When Ag3Bi3S8Zr [R-3m] is calculated with r²SCAN shifted to the HSE06 gap + SOC, the refractive index at 589 nm (across c) is 5.24 and the refractive index at 589 nm (along c) is 4.28.
We ran r²SCAN+U on MgMnO6U [P42nm] and found that its mean Bader basin volume (Mg) is 4.7 Å³, its mean Bader basin volume (Mn) is 6.8 Å³, its mean Bader basin volume (U) is 14.0 Å³ and its mean Bader basin volume (O) is 12.9 Å³.